{"compound": "tantalum atom replacing molybdenum next to a missing sulfur atom in a free-standing 2H-MoS2 monolayer", "method": "HSE", "remark": "a lower bound, as the guest's own compounds aren't counted; not checked against measurements", "defect formation energy in the neutral charge state, Mo-rich limit, bulk bcc Ta as the Ta reservoir [eV]": 0.90, "defect formation energy in the neutral charge state, S-rich limit, bulk bcc Ta as the Ta reservoir [eV]": -0.56}
{"compound": "vanadium substituent on the Se sublattice of unsupported monolayer 2H-WSe2", "method": "r²SCAN+rVV10", "remark": "a lower bound, as the guest's own compounds aren't counted; not checked against measurements", "defect formation energy in the neutral charge state, W-rich limit, bulk bcc V as the V reservoir [eV]": 3.10, "defect formation energy in the neutral charge state, Se-rich limit, bulk bcc V as the V reservoir [eV]": 3.91}
{"compound": "Ir on W's site in free-standing monolayer 2H-WS2", "method": "r²SCAN+rVV10", "remark": "a lower bound, as the guest's own compounds aren't counted; not checked against measurements", "E^f(q = 0) at the W-rich limit, Ir chemical potential set by bulk fcc Ir [eV]": 4.21, "E^f(q = 0) at the S-rich limit, Ir chemical potential set by bulk fcc Ir [eV]": 1.66}
{"compound": "Zr on Mo's site in free-standing monolayer 2H-MoSe2", "method": "HSE", "remark": "a lower bound, as the guest's own compounds aren't counted; not checked against measurements", "defect formation energy in the neutral charge state, Mo-rich limit, hcp Zr reference [eV]": -0.61, "defect formation energy in the neutral charge state, Se-rich limit, hcp Zr reference [eV]": -2.92}
{"compound": "substitutional N2 on the Te site in a freestanding 2H-MoTe2 monolayer", "method": "rev-vdW-DF2", "remark": "not checked against measurements", "formation energy for charge state q = 0, with μ_Te from solid Te and the other species referenced to N2 gas [eV]": 2.37}
{"compound": "monolayer penta-PdS2 (free-standing) containing S_Pd", "method": "r²SCAN+rVV10", "remark": "not checked against measurements", "formation energy when neutral (from α-S and fcc Pd) [eV]": 1.98, "neutral defect formation energy (S-rich) [eV]": 1.33, "neutral defect formation energy (Pd-rich) [eV]": 2.30}